DFT results

Q: What does r2SCAN+rVV10 give for the reaction Ru(chd)(CO)3 → Ru(chd)(CO)2* + CO (Ru(chd)(CO)3 = tricarbonyl(1,3-cyclohexadiene)ruthenium) at a full inhibitor layer of acetic acid (bound by AcOH + OH* → C2H3O2* + H2O; 0.7 per nm²) on methylated a-SiO₂ representing SiOCH, with surface densities of 2.8 nm⁻² for Si-CH₃ and 1.4 nm⁻² for OH (1.45 nm² of surface per supercell) (remark: not checked against measurements; an unconfirmed saddle; one patch of a glass that a learned potential made; the slab may have a lower form)?
A: The transition-state energy (relative to the separated reactants) is 0.94 eV, the activation barrier (from the adsorbed state) is 1.53 eV and the shift of the transition-state energy by the inhibitor (inhibited less uninhibited surface, each at its best site) is 0.02 eV.